Formula	System	Method	Remark	Quadrupole coupling C_Q of ¹¹⁵In [MHz]
amorphous InGaZnO<sub>4</sub> with a low mass density of 5.53 g cm⁻³	In atom (bonded to 6 O; 3.01 Å from the defect) at an O vacancy holding two H (charge +2; as one H on metal and a hydroxyl; the missing O was bonded to 2 In and 2 Zn; nearest metals In at 1.9 Å, In at 2.1 Å, Zn at 2.4 Å, Zn at 3.1 Å and Ga at 3.6 Å)	LAK on r2SCAN geometries	such values missed their lab check, which had only other elements; a learned potential made the glass	233